compound	system	functional	in-plane lateral strain [%]
TiSnS4	freestanding sheet, uniaxially strained by -1.5% along a shortest lattice vector	PBE	0.409
Sb3InSe2Te4	freestanding sheet, in-plane uniaxial ε = +0.75%, ⊥ shortest lattice translation	PBE	-0.153
WSeTe	freestanding sheet, in-plane uniaxial ε = +1%, ⊥ shortest lattice translation	PBEsol	-0.154
HfSnS2Se2	sheet, +0.5% uniaxial strain along a shortest lattice vector	PBE	-0.142
Ti2Sn2S7Se	sheet, +1.6% uniaxial strain along a shortest lattice vector	PBEsol	-0.669
ZrSnSe4	freestanding sheet, uniaxially strained by +1% along a shortest lattice vector	PBEsol	-0.479
BO2N	freestanding sheet, in-plane uniaxial ε = -1%, ⊥ shortest lattice translation	PBEsol	0.001
ordered W0.5Mo0.5S2	freestanding sheet, uniaxially strained by +0.75% along a shortest lattice vector	PBE	-0.175
Bi4S3Te3	sheet, +2% uniaxial strain in its plane, at right angles to a shortest lattice vector	PBEsol	-0.470
SbVTe4	freestanding sheet, in-plane uniaxial ε = +3%, ⊥ shortest lattice translation	PBE	-1.447
ordered W0.5Mo0.5O3	freestanding sheet, uniaxially strained by +1.2% along a shortest lattice vector	PBE	-0.263
SnGeSSe	sheet, +2% uniaxial strain along a shortest lattice vector	PBEsol	-1.565
HfZrO3Te	freestanding sheet, uniaxially strained by -1% along a shortest lattice vector	PBEsol	0.114
ordered W0.5Mo0.5Se2	freestanding sheet, in-plane uniaxial ε = +2.25%, ⊥ shortest lattice translation	PBE	-0.431
WMoSe3Te	sheet, -0.75% uniaxial strain along a shortest lattice vector	PBEsol	0.134
NiFePBr	freestanding sheet, in-plane uniaxial ε = -1.6%, ⊥ shortest lattice translation	PBEsol	0.466
HfSnS4	freestanding sheet, uniaxially strained by +1.5% along a shortest lattice vector	PBEsol	-0.374